Compound  Symmetry  Case  Functional  Remark  Result
ZnInGaO4  R3m, rhombohedral  Pt-on-Ga substitution, ordered structure, charge state -1, off-center Pt, free-carrier scattering neglected, directionally averaged  HSE06 (partly with r2SCAN force constants) + T-matrix and Boltzmann transport  the same calculation in r2SCAN missed its lab check on dopants that give free carriers; the defect's scattering is probably a little low; the real, disordered material conducts heat much less well  threshold defect concentration (lowering the lattice thermal conductivity at 300 K by 10%) 2e+19 cm⁻³; threshold defect concentration (lowering the lattice thermal conductivity at 300 K by 50%) 4.1e+20 cm⁻³
rutile GeO2  P42/mnm  W on Ge's site, charge +2, no free-carrier scattering, averaged over directions  HSE06 (partly with r2SCAN force constants) + T-matrix and Boltzmann transport  the same calculation in r2SCAN missed its lab check on dopants that give free carriers; the defect's scattering is probably a little low  threshold defect concentration (lowering the lattice thermal conductivity at 300 K by 10%) 1.7e+19 cm⁻³; threshold defect concentration (lowering the lattice thermal conductivity at 300 K by 50%) 2.7e+20 cm⁻³
4H-SiC  P63mc  interstitial Ta, 4H polytype, charge +3, no free-carrier scattering, averaged over directions  HSE06 (partly with r2SCAN force constants) + T-matrix and Boltzmann transport  the same calculation in r2SCAN missed its lab check on dopants that give free carriers; the defect's scattering is probably a little low; from a small supercell, whose images affect the defect strongly  threshold defect concentration (lowering the lattice thermal conductivity at 300 K by 10%) 6.6e+17 cm⁻³; threshold defect concentration (lowering the lattice thermal conductivity at 300 K by 50%) 1.5e+19 cm⁻³
MgO  Fm-3m, cubic  Pd-on-Mg substitution, q = +2, without phonon-carrier scattering  r2SCAN + T-matrix and Boltzmann transport  this method missed its lab check on dopants that give free carriers; the defect's scattering is probably a little low  threshold defect concentration (lowering the lattice thermal conductivity at 300 K by 10%) 2.7e+19 cm⁻³; threshold defect concentration (lowering the lattice thermal conductivity at 300 K by 50%) 4e+20 cm⁻³
c-In2O3  -  Sc-on-In substitution, C2 site of the In sublattice, net charge +2, ignoring scattering by free electrons and holes  r2SCAN + T-matrix and Boltzmann transport  this method missed its lab check on dopants that give free carriers; the defect's scattering is probably a little low  threshold defect concentration (lowering the lattice thermal conductivity at 300 K by 10%) 7.5e+19 cm⁻³
wurtzite InN  -  W-on-In substitution, +3 charge state, excluding phonon scattering by free carriers, isotropic average  HSE06 (partly with r2SCAN force constants) + T-matrix and Boltzmann transport  the same calculation in r2SCAN missed its lab check on dopants that give free carriers; the defect's scattering is probably a little low; from a small supercell, whose images affect the defect strongly  threshold defect concentration (lowering the lattice thermal conductivity at 300 K by 10%) 3e+18 cm⁻³; threshold defect concentration (lowering the lattice thermal conductivity at 300 K by 50%) 5.6e+19 cm⁻³
zincblende GeSi  -  Cd-on-Si substitution, ordered approximant, net defect charge -2 e, e-ph scattering omitted  HSE06 (partly with r2SCAN force constants) + T-matrix and Boltzmann transport  the same calculation in r2SCAN missed its lab check on dopants that give free carriers; the real, disordered material conducts heat much less well  threshold defect concentration (lowering the lattice thermal conductivity at 300 K by 10%) 9.4e+17 cm⁻³; threshold defect concentration (lowering the lattice thermal conductivity at 300 K by 50%) 2.9e+19 cm⁻³